## ZnAg<sub>2</sub>SiS<sub>4</sub> in No. 31, S-site F, site 2a at 0 0.39 0.85
r2SCAN with HSE06 band edges results
(+/-) CTL above the VBM: 1.88 eV
(+/-) CTL below the CBM: 0.66 eV

## BaCa(CO3)2 in P321, La on Ca's site
HSE06 results
(+/-) CTL above the VBM: 4.27 eV
(+/-) CTL below the CBM: 1.83 eV

## β-Al<sub>9</sub>Mn<sub>3</sub>Si, dilute Si-site B
r2SCAN results
remark: with a chemical potential of -0.37 eV for the replaced atom
heat of solution ΔH<sub>sol</sub> from the pure element: 0.86 eV

## BaTm2CoO5(001) surface in Pnma, Co termination above 2 O
r2SCAN+U results
shift of the outer Co atoms toward the vacuum, relative to the slab midplane: 0.01 Å

## Ti<sub>2</sub>PbO<sub>6</sub> in No. 12, (001) face, outermost layer O, subsurface Pb, from the bulk band edges
r2SCAN results
conduction band minimum below the vacuum level: 5.93 eV

## TlLi<sub>5</sub>O<sub>4</sub> in No. 137, Tl-site Mg
r2SCAN with HSE06 band edges results
unpaired-spin count for q = 0: 1
unpaired-spin count for q = -1: 0.00

## BiCa<sub>2</sub>SrN in No. 123, N vacancy
r2SCAN+rVV10 with HSE06 band edges results
remark: further charges may be stable
unpaired-spin count for q = +2: 1
unpaired-spin count for q = +1: 0.00

## silver(I) tellurite (Ag<sub>2</sub>TeO<sub>3</sub>) in No. 12
r2SCAN+rVV10 results
E<sub>f</sub>: -0.62 eV atom⁻¹

## Al<sub>2</sub>Sr<sub>3</sub>As<sub>4</sub> in No. 15, (101) face, outermost layer Al, subsurface As
r2SCAN+rVV10 results
shift of the outer Al atoms toward the vacuum, relative to the slab midplane: -0.72 Å

## Ag2CdGeS4 in Pmn21, Sb on Ge's site, in the growth that favours it most
r2SCAN with HSE06 band edges results
E<sub>form</sub> (E<sub>F</sub> at midgap): 0.69 eV

## CsSbPo<sub>2</sub> in No. 14
r2SCAN+rVV10 results
average volume per atom: 43.3 Å³/atom

## Ag<sub>2</sub>SeF<sub>6</sub> in No. 136, Ag vacancy, in the growth that favours it most
r2SCAN with HSE06 band edges results
remark: further charges may be stable; By its imaginary polar vibration the perfect crystal would distort at 0 K, and these numbers are for the undistorted form; Its formation energy is below zero at every Fermi level, so either the crystal takes up this defect in bulk, or a competing phase that would limit it isn't listed
E<sub>form</sub> (E<sub>F</sub> at midgap): -1.58 eV